We ran PBEsol on Sn₃Ge₃Se₄Te₂ (Cm, monoclinic) and found that its calculated gap between filled and empty levels is 0.113 eV.
When Rb₂WClBr₅ (I4mm, tetragonal) is calculated with LAK (remark: doubtful: it includes the strain energy of another functional's geometry), the energy of formation is -1.38 eV per atom.
When a neutral lead vacancy (V(Pb)) in CaPtPb₂O₆ (Cmmm, orthorhombic) (30-atom host supercell, chemical potentials taken from the elemental phases) is calculated with PBEsol, the defect formation energy is 5.08 eV.
When V₂Ru (Cmcm, orthorhombic) is calculated with SevenNet-0 (machine-learned potential), the volume is 13.6 Å³ per atom.
When gallium at the aluminum position (Ga(Al)) (site 1 of 2) in HfZrPd₂Cu₂Al₂ (P4̄m2, tetragonal) (1 in every 8 substituted) is calculated with HSE06 (remark: doubtful: it includes the strain energy of another functional's geometry), the substitution energy is 0.22 eV.
When Y₂SeSTe (Imm2, orthorhombic) is calculated with HSE12, the volume is 31.1 Å³ per atom.
We ran r2SCAN on a neutral bismuth vacancy (V(Bi)) (site 2 of 2) in Rb₃KNa₂Bi₂ (P3m1, trigonal) (32 atoms/cell) and found that its mean outward shift of the defect site's first shell of neighbours is 0.181 Å and its largest shift of a host atom is 0.183 Å.
When germanium at the niobium position (Ge(Nb)) in Nb₂O₅ (niobium pentoxide) (P1̄, triclinic) (1 in every 8 substituted) is calculated with PBEsol (remark: doubtful: it relaxed to a cell whose proportions differ from the given one's by over 8%), the substitution energy is 6.01 eV.
When a thin (101̄0)-oriented layer of CsVMo₂O₈ (approximately 15 Å thick) is calculated with PBEsol, the electron affinity is 4.26 eV.
We ran r2SCAN on nitrogen at the carbon position (N(C)) (next to 6 V) in VTaCSi (P3̄m1, trigonal) (1 in every 8 substituted) and found that its density of states within about 0.4 eV of the Fermi level is 0.434 states/eV per atom.
When CsCo3O6 (C2/m) is calculated with r²SCAN+rVV10 (remark: doubtful: it includes the strain energy of another functional's geometry), the energy of formation is -1.42 eV per atom.
We ran HSE06 on the (010) face of MgTe₂ (magnesium ditelluride) (Pnnm, orthorhombic) (14.1 Å slab) and found that its surface energy is 0.29 J/m².